- TaTi3Si4 (Pmmm): PBE (remark: doubtful: it includes the strain energy of another functional's geometry) energy of formation -0.46 eV per atom
- Y2ScAlO6 (R-3): MACE-MPA-0 (machine-learned potential) energy of formation -3.51 eV per atom
- trigonal TaWSe<sub>4</sub> (tantalum tungsten selenide) (P-3m1, no. 164): LDA (remark: doubtful: it includes the strain energy of another functional's geometry) energy of formation -0.71 eV per atom
- monoclinic ordered Mg<sub>0.5</sub>Zn<sub>0.5</sub>SiO<sub>3</sub> (C2/c, no. 15): SevenNet-0 (machine-learned potential) energy of formation -2.55 eV per atom